DFT results

WC gives monoclinic Fe3Ni2Pd (space group C2/m, No. 12) (-1% (001) biaxial strain) a magnetization M of 1.6 Bohr magnetons per atom.
revTPSS predicts that tetragonal FeMnPt6 (space group P4/mmm, No. 123) has a magnetization M of 1.1 Bohr magnetons per atom.
rSCAN predicts that orthorhombic LiFeAsO4 (lithium iron(II) arsenate) (space group Pnma, No. 62) (using the LiFePO4 cell parameters) has a magnetization M of 0.6 Bohr magnetons per atom.
LAK predicts that stannite-type CoCu2S4Si (+1.6% (001) biaxial strain) has a magnetization M of 0.0 Bohr magnetons per atom.
PBE gives hexagonal AlCoO6Y2 (space group P-6m2, No. 187) (using the Y2MnCoO6 cell parameters) a magnetization M of 0.2 Bohr magnetons per atom.
LDA predicts that trigonal CdMnTe2 (space group P-3m1, No. 164) (-2% uniaxial deformation along [0001]) has a magnetization M of 1.1 Bohr magnetons per atom.
PBE+U predicts that monoclinic Co2Ga2O8Si (space group C2/m, No. 12) has a magnetization M of 0.0 Bohr magnetons per atom.
PBE predicts that tetragonal EuIn2Si2 (space group P4mm, No. 99) has a magnetization M of 1.4 Bohr magnetons per atom.